ZnMg2P2 (No. 156), Zn-on-P antisite defect (ZnP), site 1a at 0 0 0.61
functional: r²SCAN with HSE06 band edges
remark: further charges may be stable
transition level above valence band (-1/-2): 1.33 eV
transition level below conduction band (-1/-2): 0.32 eV
transition level above valence band (-2/-3): 1.62 eV
transition level below conduction band (-2/-3): 0.03 eV

wurtzite AlN (P63mc), N vacancy
functional: r²SCAN
remark: at or just beyond a band edge in HSE06
transition level above valence band (-2/-3): 5.44 eV

rutile tin dioxide (No. 136), O self-interstitial (O_i)
functional: r²SCAN with HSE06 band edges
transition level above valence band (+2/+1): 0.22 eV
transition level below conduction band (+2/+1): 2.62 eV
transition level above valence band (+1/0): 0.78 eV
transition level below conduction band (+1/0): 2.06 eV

WY6O12 (No. 148), substitutional F impurity at the O site (FO), site 18f at 0.03 0.22 0.4
functional: r²SCAN with HSE06 band edges
transition level above valence band (+1/0): 3.73 eV
transition level below conduction band (+1/0): 0.80 eV

Sr5SeS4 (No. 12), Se-site vacancy (VSe)
functional: HSE06
remark: further charges may be stable
transition level above valence band (+2/+1): 1.60 eV
transition level below conduction band (+2/+1): 1.69 eV
transition level above valence band (+1/0): 2.76 eV
transition level below conduction band (+1/0): 0.53 eV

PtMgLa2O6 (No. 14), H interstitial (H_i)
functional: r²SCAN with HSE06 band edges
transition level above valence band (+1/-1): 2.38 eV
transition level below conduction band (+1/-1): 1.52 eV

sinoite (disilicon dinitride oxide), pair made of an O-on-N antisite defect and the H interstitial (O_N–H_i)
functional: PBE0
remark: the host may rearrange around O_N–H_i(-2)
transition level above valence band (0/-2): 6.15 eV

SnGa4S7 (No. 7), Ga-site vacancy (VGa), site 2a at 0.5 0.07 0.0
functional: r²SCAN with HSE06 band edges
remark: further charges may be stable
transition level above valence band (+3/+1): 0.30 eV
transition level below conduction band (+3/+1): 2.94 eV
transition level above valence band (+1/-1): 0.73 eV
transition level below conduction band (+1/-1): 2.51 eV
transition level above valence band (-2/-3): 1.91 eV
transition level below conduction band (-2/-3): 1.33 eV